Computed values

| Formula | Method | Interface spacing [Å] |
|---|---|---|
| Tl(0001) deposited on α-cristobalite-structured SiO₂(101) | r2SCAN+rVV10 | 2.82 |